Simulation summary

| Formula | Symmetry | Case | Theory | Remark | Result |
|---|---|---|---|---|---|
| Hf2ZrC2N | P3m1 | - | AM05 | - | formation enthalpy -1.3 eV atom⁻¹ |
| InGaSSe | P-6m2 | - | PBE+D3 | doubtful: it includes the strain energy of another functional's geometry | formation enthalpy -0.6 eV atom⁻¹ |
| Mg2Zn3O5 | I-4m2 | +1.5% uniaxial strain along [001] | PET-MAD-S 1.6 (machine-learned potential) | - | volume per atom 12 Å³ per atom |
| Ta3Re7 | P3m1 | under 4 GPa | GGA-PBEsol | - | D(E) averaged from about 0.2 eV below to about 0.2 eV above EF 0.914 states/eV per atom |
| zinc-blende Si0.5Ge0.5 | - | under 2 GPa | r²SCAN | - | volume per atom 21 Å³ per atom |
| Rb2CrF6 | Fm-3m | biaxial ε∥ = +3%, (001) plane | MACE-MPA-0 (machine-learned potential) | - | elastic strain energy 1.105 meV/atom; mean in-plane stress (negative in compression) 0.434 GPa |
| RbPbI2Br | Pmmm | at 1.5 GPa | optB88-vdW | - | hole conductivity effective mass (directional harmonic mean) 0.357 m_0 |
| KLaHf2O6 | P4/mmm | - | PBEsol+D3(BJ)-ATM | - | lowest optical phonon frequency at Γ (imaginary shown as negative) -56.50 cm-1 |